Simulation summary

r2SCAN+rVV10 run on In- and Ta-codoped o-Hf0.5Zr0.5O2 (Pca2₁), In at 6.25% and Ta at 6.25% of the cation sublattice, stress-free, Hf14Zr14In2Ta2O64 SQS supercell, one configuration finished: mean Bader charge on In atoms = 2.03 e, mean Bader charge on Hf atoms = 2.73 e, mean Bader charge on Zr atoms = 2.69 e, mean Bader charge on Ta atoms = 3.04 e, mean Bader charge on O atoms = -1.34 e
r2SCAN+rVV10 run on tetragonal (P42/nmc) ZrO2 with In on 3.12% of the cation sites and Nb on 3.12% of the cation sites, stress-free, one quasi-random Zr30InNbO64 cell finished: mean Bader charge on In atoms = 2.03 e, mean Bader charge on Zr atoms = 2.70 e, mean Bader charge on Nb atoms = 2.85 e, mean Bader charge on O atoms = -1.34 e